{"formula": "Ba2IrO6Sr", "sg": "C2/m", "xc": "DFT-PBE", "net spin moment [μB per atom]": 0.0}
{"formula": "Ho5Tl3", "sg": "P6_3/mcm", "xc": "DFT-r2SCAN", "remark": "4f moments left out", "net spin moment [μB per atom]": 0.0}
{"formula": "CuKSb2Se4", "sg": "Cmcm", "xc": "r²SCAN+rVV10", "net spin moment [μB per atom]": 0.0}
{"formula": "C2EuN2S2", "sg": "C2/c", "xc": "DFT-r2SCAN", "net spin moment [μB per atom]": 1.0}
{"formula": "Fe3NaO6Rb2", "sg": "I2_12_12_1", "xc": "DFT-r2SCAN", "net spin moment [μB per atom]": 0.0}
{"formula": "Nb4Os7Si6", "sg": "Im-3m", "xc": "DFT-PBE", "net spin moment [μB per atom]": 0.0}
{"formula": "As4Ba2CdMn3", "sg": "C222", "xc": "DFT-r2SCAN", "net spin moment [μB per atom]": 0.5}
{"formula": "Cs2EuMg2Te4", "sg": "Ima2", "xc": "DFT-PBE", "net spin moment [μB per atom]": 0.8}
{"formula": "B4Si2U3", "sg": "Cmmm", "xc": "DFT-r2SCAN", "net spin moment [μB per atom]": 0.0}
{"formula": "MnOF2·2H2O", "sg": "C2/m", "xc": "r²SCAN+rVV10", "net spin moment [μB per atom]": 0.0}
{"formula": "Co5Si4Ti4", "sg": "P-43m", "xc": "DFT-r2SCAN", "net spin moment [μB per atom]": 0.2}
{"formula": "WIrGa", "sg": "F-43m", "xc": "DFT-PBE", "net spin moment [μB per atom]": 0.0}
{"formula": "ordered In0.5Al0.5F2", "sg": "P4/mbm", "xc": "r²SCAN+rVV10", "net spin moment [μB per atom]": 0.0}
{"formula": "BiCaHSr", "sg": "P4/nmm", "xc": "DFT-r2SCAN", "net spin moment [μB per atom]": 0.0}
{"formula": "CrH3", "sg": "Pm-3n", "xc": "DFT-PBE", "net spin moment [μB per atom]": 0.5}
{"formula": "AgAuF4", "sg": "I4/mcm", "xc": "DFT-PBE", "net spin moment [μB per atom]": 0.0}